Ba3Pd2Au3 in Cmcm by PBEsol -> net magnetic moment μ 0.00 μB per atom
TiW3P4 in Pm by PBEsol -> net magnetic moment μ 0.00 μB per atom
Zr2NiAs in P21/m by r2SCAN -> net magnetic moment μ 0.00 μB per atom
CdZnTe2 in I-42d by r2SCAN -> net magnetic moment μ 0.00 μB per atom
knebelite (MnFeSiO4) by r2SCAN+U -> net magnetic moment μ 0.00 μB per atom
Cu2ZnSiTe4 in I-42m by HSE06+D3 -> net magnetic moment μ 0.00 μB per atom
L12 TiIr3 by r2SCAN -> net magnetic moment μ 0.00 μB per atom
TmFe5B2 in Immm by r2SCAN (remark: 4f moments left out) -> net magnetic moment μ 1.33 μB per atom